Calculated properties

gas-phase dissociative ionization e⁻ + MgCl(OiPr) → MgCl⁺ + OiPr + 2 e⁻
functional: B2GP-PLYP-D3(BJ)//ωB97X-D3(BJ)
remark: not checked against measurements
0 K thermochemical threshold energy: 11.87 eV

gas-phase DEA channel SnH₃(NiPr₂) + e⁻ → SnH₃ + NiPr₂⁻
functional: PBE0-D3(BJ)//ωB97X-D3(BJ)
remark: not checked against measurements
0 K thermochemical threshold energy: 1.72 eV

gas-phase dissociative electron attachment e⁻ + ZrF3(NMe2) → ZrF3⁻ + NMe2
functional: r2SCAN-D4//ωB97X-D3(BJ)
remark: not checked against measurements
0 K thermochemical threshold energy: 2.85 eV

gas-phase ion-pair formation e⁻ + GeCl3(OEt) → GeCl3⁻ + OEt⁺ (rearranged) + e⁻
functional: B2GP-PLYP-D3(BJ)//ωB97X-D3(BJ)
remark: not checked against measurements
0 K thermochemical threshold energy: 6.21 eV